Calculated properties

Electron carriers in hexagonal sodium arsenide (Na3As) in P6_3/mmc was studied in r2SCAN + SOC (remark: The undoped crystal's own electrons and holes change the coefficient by 10 μV/K or more up to 10¹⁸ per cm³ at 900 K, and the second set's often at heavier doping and lower temperature too. Those values hang on the gap, and on giving electrons and holes the same relaxation time. r2SCAN usually makes a gap too narrow. HSE06 gives these bands a gap of 0.66 eV), where its Seebeck coefficient S at T = 900 K and doping concentration 1e+18 cm⁻³ equals -292 μV K⁻¹, its Seebeck coefficient S at T = 900 K and doping concentration 1e+19 cm⁻³ equals -180 μV K⁻¹ and its Seebeck coefficient S at T = 900 K and doping concentration 1e+20 cm⁻³ equals -67 μV K⁻¹.